DFT results

Formula, Symmetry, Method, Total magnetic moment per atom [μB per atom]
TiB, Cmcm, DFT (r2SCAN), 0.00
Ba3GaS4Cl, I4/mcm, r2SCAN+rVV10, 0.00